First-principles data

[HISS] PtAgCuAl3 (space group Pmm2), Fe substituting for Cu, 1 in 4: electronic density of states near the Fermi level (within about 0.4 eV) = 0.340 states/eV per atom, spin polarization near the Fermi level = -1.21 %, net spin magnetization integrated over the cell = 2.309 μB, largest on-site spin moment = 2.765 μB
[HSE06] Ta3W3Mo (space group R3m), Cr atom occupying a Mo lattice site (Cr_Mo), on 1 of 4 sublattice sites: electronic density of states near the Fermi level (within about 0.4 eV) = 0.536 states/eV per atom
[r²SCAN] ZrPt4Hg2Au2 (space group Imm2): electronic density of states near the Fermi level (within about 0.4 eV) = 0.503 states/eV per atom
[PBEsol] MgCu5O8 (space group I-4m2) (remark: not the ground state): electronic density of states near the Fermi level (within about 0.4 eV) = 0.640 states/eV per atom, spin polarization near the Fermi level = 29.67 %, largest on-site spin moment = 0.735 μB
[mBEEF] Mg10LaPd2 (space group P-1), neutral Pd vacancy (V_Pd), 26 atoms per supercell: electronic density of states near the Fermi level (within about 0.4 eV) = 0.531 states/eV per atom
[r²SCAN] Ti4Fe4CoIr3In4 (space group P-43m) (remark: doubtful): electronic density of states near the Fermi level (within about 0.4 eV) = 0.825 states/eV per atom, spin polarization near the Fermi level = -36.19 %, largest on-site spin moment = 2.491 μB
[OFR2] RhPdNiAl (space group F-43m): electronic density of states near the Fermi level (within about 0.4 eV) = 0.983 states/eV per atom, spin polarization near the Fermi level = -52.99 %, largest on-site spin moment = 0.707 μB
[PBEsol] TaNbMoRh (space group F-43m): electronic density of states near the Fermi level (within about 0.4 eV) = 0.890 states/eV per atom